formula, space group, case, method, remark, energy of substitution [eV]
Zr5Ru, C2/m, "Hf_Zr center (13-fold site), 1 of 30 replaced", PET-MAD-S 1.6 (machine-learned potential), -, -0.03
LaZnNiGe2, I-4m2, "In_Zn center, 1 of 5 replaced", HSE06, -, 0.74
TiRuPtAl, P4mm, "Zr_Ti center, 1 of 8 replaced", PBEsol, -, 0.37
chalcopyrite CuGaSe2, -, "Mo_Ga center, 1 of 8 replaced", r2SCAN, -, 2.31
wurtzite InN, P63mc, "P substituting for In, 1 in 24", PET-OMat-S+D3(BJ) (machine-learned potential), -, -0.46
La2Fe2GeSi, P4mm, "Sn_Si center, 1 of 4 replaced", PBEsol, -, 1.05
Pt3Ni3Ge2Si4, Pmm2, "As_Si center (site 3 of 4), 1 of 16 replaced", r2SCAN, doubtful: it includes the strain energy of another functional's geometry, 0.85
Hf3Zr4TiN8, R-3m, "Se_N center (next to 3 Hf and 3 Zr), 1 of 16 replaced", r2SCAN+SOC, doubtful: it includes the strain energy of another functional's geometry, 5.06
beta-TeO3, -, "Y_Te center, 1 of 8 replaced", vdW-DF-cx, doubtful: it includes the strain energy of another functional's geometry, -1.56
Ba2BiSbO6, C2/m, "Zn_Bi center, 1 of 4 replaced", rev-vdW-DF2, doubtful: it includes the strain energy of another functional's geometry, 0.65
Pb7Se5Te2, C2/m, "Bi_Pb center (site 1 of 4), 1 of 21 replaced", LDA, doubtful: it includes the strain energy of another functional's geometry, 0.94
TaPd, P4/nmm, "Mg_Pd center, 1 of 16 replaced", HSE06, doubtful: it includes the strain energy of another functional's geometry, 1.73
Bi4STe5, P1, "Cd_Bi center (site 4 of 4), 1 of 12 replaced", rVV10, -, 0.38
Ni3Sn, P63/mmc, "Li_Sn center, 1 of 6 replaced", PBEsol, -, 1.30
Ru3PtAl4, Pmmm, "Zn_Al center (next to 6 Al and 8 Ru), 1 of 16 replaced", PET-MAD-S 1.6 (machine-learned potential), -, 1.68
ZrSn3Se8, P2/m, "Al_Sn center (site 1 of 2), 1 of 9 replaced", PET-MAD-S 1.6 (machine-learned potential), doubtful: it includes the strain energy of another functional's geometry, -0.65